First-principles data

Within HSE06, a sheet of MnNiS4 in C2/m (2 layers) (remark: doubtful) is found to have an electron affinity χ of 5.5 eV.